Computed values

When the bismuth gallium oxide BiGaO3 [R3c, No. 161] is calculated with optB86b-vdW, the formation energy is -1.6 eV per atom.
We ran r²SCAN on intermetallic TiV5Ga2 [Pmmm, No. 47] and found that its formation energy is -0.3 eV per atom.
When intermetallic Ni6Pd8In [Cmmm, No. 65] is calculated with r²SCAN, the formation energy is -0.1 eV per atom.
We ran r²SCAN on Li3C2Br [Cm, No. 8] and found that its formation energy is -0.6 eV per atom.
We ran r²SCAN on the copper silicide Cu8Si25 [P-3m1, No. 164] (NSP calculation) and found that its formation energy is 0.0 eV per atom.
We ran r²SCAN on LaPdSn [P-62m] and found that its formation energy is -1.0 eV per atom.
When the bismuth telluride BiTe2 [P-1, No. 2] (NSP calculation) is calculated with r2SCAN+rVV10, the formation energy is -0.2 eV per atom.
When GeN [P-1, No. 2] is calculated with r²SCAN, the formation energy is -0.1 eV per atom.
When V2AuGe [Pmmn] is calculated with r²SCAN, the formation energy is -0.3 eV per atom.
We ran r2SCAN+U on AgFe4F14 [P21/c] and found that its formation energy is -2.4 eV per atom.
We ran r2SCAN+U on In3MoO6 [R3] and found that its formation energy is -1.9 eV per atom.
When the niobium chromium phosphide NbCrP3 [P2_1/m, No. 11] is calculated with r2SCAN+rVV10, the formation energy is -0.7 eV per atom.
We ran r2SCAN+rVV10 on Sc3AsSe6 [P6_3/mcm, No. 193] and found that its formation energy is -1.4 eV per atom.
When SiSe [C2, No. 5] is calculated with r2SCAN+rVV10, the formation energy is -0.3 eV per atom.
When intermetallic YZn3GaBi4 [P-3, No. 147] is calculated with r2SCAN+rVV10, the formation energy is -0.2 eV per atom.
We ran r²SCAN on Zr3Cu5 [I4/mmm] and found that its formation energy is -0.1 eV per atom.